DFT results

Formula & Space group & Case & Method & Remark & Result \\
\hline
TaN & P-62m, no. 189 & silver-on-tantalum substitution, lowest-energy inequivalent site & optB86b-vdW on r²SCAN geometries & not checked against measurements; may not be converged with the cell's size & solution energy of Ag relative to bulk Ag and bulk Ta 4.45 eV \\
α-quartz SiO2 & - & zirconium-on-silicon substitution next to an aluminum-on-silicon substitution, charge state 0, total spin 1/2, approximate point group C1 & r²SCAN on HSE06 geometries & HSE06, which gave the structure, may spread the hole too far & net unpaired spin on all aluminum atoms combined -0.01 electrons; net unpaired spin on all oxygen atoms combined 1.02 electrons; net unpaired spin on all silicon atoms combined 0.00 electrons; net unpaired spin on all zirconium atoms combined -0.01 electrons \\
diamond cubic Si & - & germanium at a substitutional site next to gold at a substitutional site, charge 0, spin 3/2, about C3v symmetry, nucleus: Si with 4 Si at 2.35 to 2.36 Å, 6.02 Å from the atom with the most spin, mean of 3 alike & r²SCAN on HSE06 geometries & the ground state is unsure; the isotropic part lacks core polarization & Si-29 contact hyperfine constant -8.09 MHz; silicon-29 dipolar hyperfine coupling constant (A∥ − A_iso)/2 -1.49 MHz \\
post-reaction complex for the gas-phase ligand metathesis GeH4 + Al(CH3)2Cl → GeH3Cl + AlH(CH3)2 & - & singlet state & ωB97M-V//ωB97X-D3(BJ) & not checked against measurements & 298 K enthalpy referenced to the isolated reactants 68.5 kJ/mol \\
BaTiO3 & P4mm & tetragonal perovskite structure, in shear on (011) along [100], other stresses relaxed & RPBE & in r2SCAN the structure is unstable, or nearly so, even before it's strained; the structure may change to another form before the highest stress & true shear stress at a shear strain of 1.92% 0.61 GPa; true shear stress at a shear strain of 2.4% 0.98 GPa; true shear stress at a shear strain of 3.5% 1.84 GPa; true shear stress at a shear strain of 4.4% 2.44 GPa; true shear stress at a shear strain of 5.2% 3.11 GPa; true shear stress at a shear strain of 7% 4.36 GPa \\
a-In-Ga-O (cation ratio In:Ga = 3:1) & - & In atom (bonded to 4 O at 2.03 to 2.09 Å), sample 8, generated by quenching, no defect introduced & r2SCAN meta-GGA & such values missed their lab check, which had only other elements; a learned potential made the glass & ¹¹⁵In quadrupole coupling C_Q (eQV_zz/h) 222 MHz; quadrupolar asymmetry 0.60 \\
FeSi-type RuSi & P213, no. 198 & potassium interstitial, at the chemical-potential limit giving the lowest formation energy, Δμ(K) = 0 eV (elemental reference) & r²SCAN with HSE06 band edges & an unsure finite-size correction; a lower state may be missing; the guest may have taken a host atom's site; not checked against measurements & defect formation energy at the valence band maximum (q = +1) 10.78 eV; defect formation energy at the valence band maximum (q = 0) 11.19 eV; formation energy ΔEf with the Fermi level at the center of the bandgap 11.15 eV \\
a-Ga-Zn-O (cation ratio Ga:Zn = 5:1) & - & O atom (bonded to 4 Ga; 3.78 Å from the defect) at an O vacancy holding two H (charge +2; as one H on metal and a hydroxyl; the missing O was bonded to 3 Ga; nearest metals Ga at 1.8 Å, Ga at 2.0 Å, Ga at 2.2 Å, Ga at 3.1 Å and Zn at 3.6 Å) & HSE06 on r²SCAN geometries & such values missed their lab check; a learned potential made the glass & ¹⁷O quadrupolar coupling constant C_Q 1.84 MHz \\
h-BN & P63/mmc & O on N's site next to Si on B's site, at the measured lattice, charge +1, spin 1/2, about Cs symmetry, nucleus: N with 2 B at 1.43 to 1.44 Å and 1 Si at 1.68 Å, 1.68 Å from the atom with the most spin, mean of 2 alike & DD-PBE0 on HSE06 geometries & - & a_iso(¹⁴N) 18.3 MHz; ¹⁴N anisotropic hyperfine constant b (A∥ = a + 2b) 3.79 MHz; ¹⁴N nuclear quadrupole coupling constant -1.31 MHz; local spin population from Voronoi analysis 0.065 electrons \\
2H-WSe2 & - & rhenium-on-tungsten substitution next to a chlorine-on-selenium substitution, 2H polytype, at the measured lattice, charge 0, atom: Se with 1 Re at 2.44 Å and 2 W at 2.52 Å, 2.4 Å from the defect & r2SCAN meta-GGA & - & QTAIM atomic charge of Se in the ground state -0.50 e; Bader charge difference Δq of Se (defective minus pristine crystal) 0.04 e \\
MgO & Fm-3m, no. 225 & vacancy on the oxygen sublattice next to a lithium-on-magnesium substitution, charge +1, atom: Li with 5 O at 1.92 to 2.15 Å, part of the defect & r²SCAN ΔSCF & such values missed their lab check, which had only other elements & Li 1s core-level shift with respect to Li_Mg in the -1 charge state 0.92 eV; Li 1s initial-state CLS vs. Li_Mg (q = -1) 0.97 eV; core-hole screening contribution to the Li 1s binding-energy shift with respect to substitutional Li_Mg with charge -1 -0.05 eV \\
amorphous indium gallium zinc oxide with an atomic ratio of In:Ga:Zn = 2:1:2 & - & O atom (bonded to 3 In and 1 Zn; 3.00 Å from the defect) at an O vacancy (charge +2; the missing O was bonded to 1 In, 1 Ga and 2 Zn; nearest metals Ga at 2.1 Å, Zn at 2.4 Å, In at 2.6 Å, Zn at 2.8 Å and In at 3.1 Å) & LAK on r²SCAN geometries & such values missed their lab check; a learned potential made the glass; includes a lasting rearrangement of the glass & ¹⁷O quadrupolar coupling constant C_Q 3.54 MHz \\